Computed values

At the MEAM (force field) level, Cu3Ni2 (I4/mmm, #139) (+3% strain applied along the [110] axis) shows a volume of 12 Å³ per atom.
According to PET-OMat-S (machine-learned potential), ordered Cd0.5Zn0.5SiO3 (R3, #146) ((0001) plane strained biaxially by +3%) has a volume of 11 Å³ per atom.